According to r²SCAN, a (100)-cut slab of NbPd$_8$ (≈8-Å-thick layer, film plane {110} in the underlying cubic frame, outermost Pd exchanged for Ni) (remark: doubtful) has a work function of 4.43 eV. At the r²SCAN level, a (001)-oriented orthorhombic Fe$_2$Pd$_6$Cu surface [Fmmm] (11.6 Å thick) shows a work function of 4.77 eV. At the r²SCAN level, the (110) surface of TiTaWAl [P4mm] (6.9 Å film) shows a work function of 4.78 eV. According to r²SCAN, a (11$\bar{2}$0)-oriented rhombohedral Ba$_2$CaBiO$_6$ surface [R$\bar{3}$] (6.1 Å thick) has a work function of 5.83 eV. At the rMS-RPBEl level, a (101)-oriented tetragonal CaV$_2$Ga$_4$ surface [I4/mmm] (4.0 Å thick) shows a work function of 4.43 eV. At the r2SCAN+SOC level, a (0001)-oriented rhombohedral V$_2$WMo$_2$ surface [R$\bar{3}$m] (17.7 Å thick) shows a work function of 3.91 eV. At the r²SCAN level, a (001)-cut slab of MoNi$_2$ (~8 Å thick ({0001} of the parent hexagonal lattice)) shows a work function of 5.00 eV. According to SCAN+rVV10, a (10$\bar{1}$0)-oriented hexagonal Ca$_3$NiAl$_3$Si$_2$ surface [P$\bar{6}$2m] (17.7 Å thick) has a work function of 3.08 eV. At the HSE06 level, a (100)-oriented marcasite-type osmium ditelluride surface (15.8 Å thick) (remark: doubtful) shows a work function of 4.62 eV. According to HSE06, a (11$\bar{2}$0)-oriented rhombohedral Zr$_2$GaN surface [R3m] (9.7 Å thick) has a work function of 2.99 eV. According to r2SCAN+rVV10, the (110) surface of AgAuPdSn [F-43m] (18.4 Å film) has a work function of 4.61 eV. According to BEEF-vdW, the (110) surface of V5WRu4 [P4/mmm] (8.5 Å film) has a work function of 4.87 eV. At the r²SCAN level, a (10$\bar{1}$1)-oriented hexagonal Sc$_2$Se surface [P6$_3$/mmc] (8.9 Å thick) shows a work function of 3.35 eV. According to GGA-PBEsol, a (010)-oriented monoclinic ordered Hf$_{0.5}$Zr$_{1.5}$S$_3$ surface [C2/m] (10.7 Å thick) has a work function of 4.12 eV. According to LDA, a sheet of GeSb2SeTe3 [Pm] (2 layers) (remark: doubtful) has a work function of 5.53 eV. At the r²SCAN level, a (110)-oriented tetragonal Ti$_3$Co$_5$Al$_2$ surface [P4/mmm] (4.1 Å thick) (remark: doubtful) shows a work function of 4.41 eV. According to optB88-vdW, the (100) surface of PtZn3 [Pmmn] (8.7 Å film) has a work function of 4.60 eV. According to r²SCAN, an isolated sheet of trigonal Ni$_2$Al$_2$Se$_5$ [P$\bar{3}$m1] (2 ML) (remark: not the ground state; doubtful) has a work function of 3.87 eV. At the SG4 level, the (100) surface of YPd2Sn2 [P4/nmm] (8.8 Å film) shows a work function of 4.15 eV. At the GGA-PBEsol level, the (100) surface of CaPt2Ga2 [P4/nmm] (4.1 Å film) shows a work function of 3.79 eV. According to HSE12s, a (110)-oriented cubic Ba$_2$AuCu surface [Fm$\bar{3}$m] (11.0 Å thick) has a work function of 2.27 eV. According to SCAN+rVV10, a (100)-oriented tetragonal BaAuNiSn$_2$ surface [P4/nmm] (9.4 Å thick) has a work function of 3.74 eV. At the r2SCAN+SOC level, the (100) surface of Zr4RhGe [I422] (6.5 Å film) shows a work function of 3.19 eV. According to HSE06, the (10-10) surface of SrLaIn [P63/mmc] (9.7 Å film) (remark: doubtful: the k-mesh, or the interpolation on it, may be too coarse) has a work function of 3.26 eV. At the GGA-PBEsol level, a (100)-oriented tetragonal YPd$_2$Si$_2$ surface [I4/mmm] (8.2 Å thick) shows a work function of 4.35 eV. According to r2SCAN+SOC, a (10$\bar{1}$0)-oriented hexagonal MgYAu$_2$ surface [P6$_3$/mmc] (4.0 Å thick) has a work function of 3.57 eV. According to mBEEF, a (101)-oriented tetragonal YNi$_2$Cu$_4$ surface [I4/mmm] (7.6 Å thick) has a work function of 4.57 eV. According to r²SCAN, the (110) surface of Hf2Nb2Zn [I4/mmm] (9.4 Å film) has a work function of 4.50 eV. At the mBEEF level, the (001) facet of cubic aluminum (Al) [P4$_1$32] (6.9 Å thick) shows a work function of 4.29 eV. In experiments on Al (fcc, Fm-3m), the work function is 4.41 eV ((001) face). At the rVV10 level, a (010)-oriented orthorhombic TcP$_3$ surface [Pnma] (7.7 Å thick) shows a work function of 4.83 eV. At the WC level, the (001) surface of Ni8SnAs2 [P-1] (18.0 Å film) shows a work function of 4.74 eV. At the vdW-DF2 level, the (100) surface of RuIn3 [P42/mnm] (14.0 Å film) shows a work function of 3.97 eV.